First-principles data

Task: estimate the scalar-relativistic Hartree-Fock result for an isolated pair of neutral Cl and Rh atoms (lowest electronic state found, head-on collision, by centre-of-mass energy) (remark: not checked against measurements).
Answer: closest-approach distance at 1 eV 1.823 Å, closest-approach distance at 3 eV 1.723 Å, closest-approach distance at 10 eV 1.520 Å, closest-approach distance at 30 eV 1.283 Å, closest-approach distance at 100 eV 1.016 Å and closest-approach distance at 300 eV 0.797 Å

Q: What does scalar-relativistic r²SCAN give for an isolated neutral Ar–Tc atom pair (lowest-energy state found, zero impact parameter, as a function of c.m. collision energy) (remark: not checked against measurements; r2SCAN's free Tc atom has a configuration that isn't the lowest in CCSD(T))?
A: The closest-approach distance at 1 eV is 2.263 Å, the closest-approach distance at 3 eV is 1.963 Å, the closest-approach distance at 10 eV is 1.617 Å, the closest-approach distance at 30 eV is 1.335 Å, the closest-approach distance at 100 eV is 1.038 Å and the closest-approach distance at 300 eV is 0.804 Å.

Q: What does scalar-relativistic ωB97M-V give for an isolated pair of neutral Li and Al atoms (lowest electronic state found, head-on collision, by centre-of-mass energy) (remark: not checked against measurements)?
A: The closest-approach distance at 1000 eV is 0.1969 Å and the closest-approach distance at 3000 eV is 0.1028 Å.

Q: What does scalar-relativistic CCSD(T) give for an isolated neutral Li–Ag atom pair (lowest-energy state found, zero impact parameter, as a function of c.m. collision energy) (remark: not checked against measurements)?
A: The closest-approach distance at 1 eV is 1.570 Å, the closest-approach distance at 3 eV is 1.437 Å, the closest-approach distance at 10 eV is 1.210 Å, the closest-approach distance at 30 eV is 0.977 Å, the closest-approach distance at 100 eV is 0.720 Å and the closest-approach distance at 300 eV is 0.505 Å.

Q: What does scalar-relativistic MP2 give for an isolated neutral Rb–Sn atom pair (lowest-energy state found, zero impact parameter, as a function of c.m. collision energy) (remark: not checked against measurements)?
A: The closest-approach distance at 1000 eV is 0.688 Å and the closest-approach distance at 3000 eV is 0.4826 Å.

Q: What does scalar-relativistic Hartree-Fock give for an isolated neutral Ti–In atom pair (lowest-energy state found, zero impact parameter, as a function of c.m. collision energy) (remark: not checked against measurements)?
A: The closest-approach distance at 1 eV is 2.349 Å, the closest-approach distance at 3 eV is 2.086 Å, the closest-approach distance at 10 eV is 1.759 Å, the closest-approach distance at 30 eV is 1.443 Å, the closest-approach distance at 100 eV is 1.112 Å and the closest-approach distance at 300 eV is 0.840 Å.

Task: estimate the scalar-relativistic Hartree-Fock result for an isolated neutral F–I atom pair (lowest-energy state found, zero impact parameter, as a function of c.m. collision energy) (remark: not checked against measurements).
Answer: closest-approach distance at 1000 eV 0.490 Å and closest-approach distance at 3000 eV 0.322 Å

Task: estimate the scalar-relativistic ωB97M-V result for an isolated neutral C–Cu atom pair (lowest-energy state found, zero impact parameter, as a function of c.m. collision energy) (remark: not checked against measurements).
Answer: closest-approach distance at 1000 eV 0.3473 Å and closest-approach distance at 3000 eV 0.2144 Å

Task: estimate the scalar-relativistic Hartree-Fock result for an isolated neutral P–Te atom pair (lowest-energy state found, zero impact parameter, as a function of c.m. collision energy) (remark: not checked against measurements).
Answer: closest-approach distance at 1000 eV 0.571 Å and closest-approach distance at 3000 eV 0.3834 Å

Q: What does scalar-relativistic LDA give for an isolated neutral N–Si atom pair (lowest-energy state found, zero impact parameter, as a function of c.m. collision energy) (remark: not checked against measurements)?
A: The closest-approach distance at 1000 eV is 0.3043 Å.

Q: What does scalar-relativistic ωB97M-V give for an isolated neutral Fe–Co atom pair (lowest-energy state found, zero impact parameter, as a function of c.m. collision energy) (remark: not checked against measurements)?
A: The closest-approach distance at 1 eV is 1.746 Å, the closest-approach distance at 3 eV is 1.599 Å, the closest-approach distance at 10 eV is 1.358 Å, the closest-approach distance at 30 eV is 1.131 Å, the closest-approach distance at 100 eV is 0.909 Å and the closest-approach distance at 300 eV is 0.708 Å.

Task: estimate the scalar-relativistic PBE0 result for an isolated neutral Ar–I atom pair (lowest-energy state found, zero impact parameter, as a function of c.m. collision energy) (remark: not checked against measurements).
Answer: closest-approach distance at 1 eV 2.485 Å, closest-approach distance at 3 eV 2.176 Å, closest-approach distance at 10 eV 1.818 Å, closest-approach distance at 30 eV 1.488 Å, closest-approach distance at 100 eV 1.160 Å and closest-approach distance at 300 eV 0.862 Å